Simulation summary

The $\mathrm{Zn_{Al}}$–$\mathrm{Zn_{Al}}$ center in wurtzite aluminum nitride (space group P6$_{3}$mc, #186) (charge +1, spin 3/2, about Cs symmetry, nucleus: N with 3 Al at 1.89 to 1.91 Å and 1 Zn at 2.17 Å, with the most spin, mean of 2 alike) was studied in PBEsol on HSE06 geometries, where its ¹⁴N isotropic hyperfine coupling constant equals 3.36 MHz, its ¹⁴N anisotropic hyperfine constant b (A∥ = a + 2b) equals 6.28 MHz, its ¹⁴N quadrupole coupling constant e²qQ/h equals 3.71 MHz and its spin density integrated over the atom's Voronoi cell equals 0.413 electrons.